PBEsol+D3(BJ) predicts that the La2O3(0001) surface [R-3c, No. 167] (5.1 Å film) has a VBM depth below vacuum of 3.3 eV.
HSE12 predicts that InGaCuO4 [Cm, No. 8] has a maximum spin magnetic moment on a single atom of 0.801 Bohr magnetons.